At the r²SCAN level, LaCu3Si2 (C2/m) shows an atomic volume of 16.4 A^3/atom.

At the r²SCAN+U+rVV10 level, Rb2MnBr6 (Fm-3m) shows an effective mass of electrons of 1.40 m₀.

According to r²SCAN+SOC, C30H24N6 (P-1) has a valence-band spin-splitting energy of 0.00 meV, a coefficient α of the SOC-induced valence-band spin splitting of 0.00 eV Å, a spin splitting of the conduction band of 0.00 meV and a linear spin-splitting coefficient of the conduction band of 0.00 eV Å.

According to r²SCAN, YZrAu2 (Amm2) has a plasma frequency ωp of 3.27 eV, an RMS Fermi velocity of 3.55 ×10⁵ m/s, a ρ0λ product of 17.8 ×10⁻¹⁶ Ω m², a ħω_p,min of 2.06 eV, a maximum plasma frequency of 4.39 eV and a ρλ product along the best axis of 10.0 ×10⁻¹⁶ Ω m².